{"compound": "Si(100)-(2×1):H with H–Si–Si–H dimers", "system": "O atom (bonded to 2 Si of the surface) of reacted N2O (split into N2 (with no bond to the surface) and O (on Si)), coverage 0.85 per nm²", "method": "HSE06 ΔSCF on r2SCAN+rVV10 geometries", "remark": "other products may be lower", "O 1s XPS binding energy referred to the vacuum level of the surface before adsorption and calibrated to a single measured peak [eV]": 535.90}
{"compound": "(101) surface of α-cristobalite SiO2 with a single-silanol density of 4.9 nm⁻²", "system": "O atom (in C4H12NO3Si; bonded to H and O; accepting 2 H bonds from O, donating an H bond to O) of the adsorbed product of the step O-SiMe2(NMe2)* + O3 → O-SiMe2(NMeCH2-OOOH)* (earlier: SiMe2(NMe2)2 binds at O-H and loses NMe2 as HNMe2), coverage 0.61 per nm²", "method": "PBEsol ΔSCF on r2SCAN+rVV10 geometries", "remark": "its lab check passed, but had no case like this; the product may have lower forms; less sure, as electrons probably drifted into a level that the hole pulls down", "O 1s XPS binding energy referred to the vacuum level of the surface before adsorption and calibrated to a single measured peak [eV]": 539.61, "ΔBE(O 1s) vs. the substrate peak [eV]": 1.67}